rhombohedral CdMnSSe (R3m, rhombohedral) by r2SCAN → highest spin magnetic moment among all atomic sites 4.322 μ_B
monoclinic H2InFeO4 (Pm, monoclinic) by AM05 (remark: not the ground state) → highest spin magnetic moment among all atomic sites 3.743 μ_B
tetragonal barium titanium ruthenium oxide Ba2TiRuO6 (P4/mmm, tetragonal), 6 GPa by PBE (remark: doubtful) → highest spin magnetic moment among all atomic sites 0.421 μ_B
Ruddlesden-Popper Sr2MnO4, +1.6% (001) biaxial strain by PBE+U → highest spin magnetic moment among all atomic sites 3.048 μ_B [lab value: unstrained Sr2MnO4 (K2NiF4 type, I4/mmm): ordered moment = 2.42 μB (for Mn, along c, neutron diffraction)]
Mn2AsPS6, 2D form, isotropic in-plane strain of +3% by r2SCAN → highest spin magnetic moment among all atomic sites 4.073 μ_B, mean in-plane stress (σxx + σyy)/2 (negative in compression) 2.342 N/m
Sr3Cr2Ge4O14 (P1) by PBE+U → highest spin magnetic moment among all atomic sites 2.860 μ_B
rhombohedral zinc nickel oxide Zn2Ni3O5 (R-3m, rhombohedral), moments aligned ferromagnetically by LAK → highest spin magnetic moment among all atomic sites 1.715 μ_B
manganese phosphorus trisulfide, 2D form by PBE+U (remark: not the ground state) → highest spin magnetic moment among all atomic sites 4.567 μ_B